* RbPd3TlPb4 (space group P6/mmm): DFT (r2SCAN) density ρ 9.28 g/cm^3, energy relative to the most stable decomposition products 39 meV/atom, cohesive energy Ec 3.18 eV/atom, DOS(EF) 0.50 per eV per atom
* KPt2IrS6 (space group C2/m): DFT (r2SCAN) density ρ 5.47 g/cm^3, energy relative to the most stable decomposition products -30 meV/atom, cohesive energy Ec 4.39 eV/atom